bare MgO(100), N atom (bonded to 2 H and C, and to Mg of the surface) of intact adsorbed aniline, coverage 0.71 per nm² by r2SCAN ΔSCF on r2SCAN+rVV10 geometries (remark: not checked against measurements) -> N 1s CLS vs. N bonded to 2 H and C in gaseous benzenamine -0.14 eV, initial-state part of the N 1s shift (relative to N bonded to 2 H and C in gaseous aniline) 0.84 eV, final-state (screening) part of the N 1s shift (relative to N bonded to 2 H and C in gaseous aniline) -0.98 eV
monoclinic zirconia (space group P21/c, monoclinic), C in an interstitial position (C_i), charge +3, spin 1/2, about C1 symmetry, nucleus: O with 1 C at 1.39 Å and 3 Zr at 2.26 to 2.32 Å, 1.39 Å from the atom with the most spin by r2SCAN on HSE06 geometries (remark: this charge is never the stable one; in a test radical the isotropic part was over 25% off the all-electron value) -> isotropic part of the ¹⁷O hyperfine tensor -29.9 MHz, anisotropic part b of the ¹⁷O hyperfine interaction (A∥ = a_iso + 2b) -13.5 MHz
Li2IrIn (space group F-43m) by PBEsol (remark: not checked against measurements) -> λ_e-ph 0.255, electron–phonon transport coupling parameter 0.249, Allen-Dynes logarithmic average phonon frequency 11.4 meV
clean (001) surface of C54-type TiSi2, reaction MoCl5 → MoCl5* (between the inhibitors) at a full inhibitor layer of butylphosphonic acid (bound by BuPO3H2 → PC4H10O3* + H*; 3.8 per nm²), 1.57 nm² supercell by rev-vdW-DF2//r2SCAN+rVV10 (remark: not checked against measurements; the adsorbed precursor is ionized, so this holds only at about one per cell; the slab has a lower form; the top may be a constrained point on the way into the layer) -> energy barrier with respect to the adsorbed state 0.31 eV
disordered RuO2 layer on Ru(0001), with 3.8 OH per nm² (a model of ruthenium's native oxide), reaction O-[C3H9Si]* + MoCl5 → O-MoCl4* + [C3H9Si]Cl at a full inhibitor layer of (dimethylamino)trimethylsilane (bound by SiMe3(NMe2) + H* → SiC3H9* + C2H7N; 2.5 per nm²), 1.57 nm² cell, gas at 10 Pa by transition-state theory on optB88-vdW//r2SCAN+rVV10 (remark: not checked against measurements; from a constrained structure, not a true saddle; its electronic state is in doubt; one patch of a glass that a learned potential made; other bonds change too; with estimated vibrations) -> Arrhenius activation energy for reaction from the adsorbed state (400 °C) 2.07 eV, decadic logarithm of the rate coefficient in s⁻¹ for reaction out of the adsorbed state at 400 °C -4.5, log10 of the rate constant of the reverse reaction in s⁻¹ at 400 °C -9.0, lg of the reactive collision probability at the surface at 400 °C -16.3
initially bare Cu(100), after adsorbing 3.9 Br per nm², reaction Br(g) → Br(surface), 1.01 nm² cell by rev-vdW-DF2//r2SCAN+rVV10 (remark: r2SCAN+rVV10 missed its lab check) -> cumulative average reaction energy up to this coverage, starting from zero -3.26 eV
gas-phase reaction Nb(CH3O)5 → Nb(CH3O)3(HCHO) + CH3OH by rev-vdW-DF2//PBE0-D3(BJ) (remark: not checked against measurements) -> Δ_rH(298 K) 157.1 kJ/mol
MoO(OH)(ads) → MoO2(ads) + H(ads) on Si-terminated Mo5Si3(110) by r2SCAN+rVV10//rev-vdW-DF2 (remark: this method puts whole depositions too far uphill) -> reaction energy with each species adsorbed separately -0.24 eV
gaseous SbOBr, name: bromooxoantimony by r2SCAN-D4//ωB97X-D3(BJ) (remark: not checked against measurements) -> IP_vert 9.95 eV, ionization energy (adiabatic) 9.68 eV, VEA 1.77 eV, adiabatic electron affinity (AEA) 2.05 eV, anion VDE 2.12 eV
pristine W(110), reaction Mo(NtBu)2(NMe2)2 → Mo(NtBu)2(NMe2)* + NMe2* (Mo(NtBu)2(NMe2)2 = bis(tert-butylimido)bis(dimethylamido)molybdenum) at a full inhibitor layer of 3-hexyne (bound by hexyne → C6H9* + ½ H2; 3.4 per nm²), less one molecule per cell,, 1.48 nm² supercell by optB88-vdW//r2SCAN+rVV10 (remark: not checked against measurements; a higher saddle may lie on the way; the inhibitors move aside, over an unknown barrier) -> apparent barrier (transition state vs. separated reactants) 2.88 eV, energy barrier with respect to the adsorbed state 4.03 eV, change in transition-state energy due to the inhibitor (inhibited − uninhibited, most favorable site on each) 7.67 eV
*Ru(CH2CHCH2) + *O → *Ru(CH2CHCH) + *OH on Ru(0001) by rev-vdW-DF2 (remark: this method missed its lab check) -> E_a relative to separately adsorbed reactants 1.59 eV
gaseous triethylindium (InEt3), C atom (bonded to 2 H, C and In; one of 3 alike), free gas-phase molecule by PBEsol ΔSCF on r2SCAN+rVV10 geometries (remark: its lab check passed, but lacked some of these elements) -> E_B(C 1s) (E_vac = 0, calibrated to one experimental line) 289.41 eV, C 1s CLS relative to C coordinated to 4 H in an isolated CH4 molecule -1.43 eV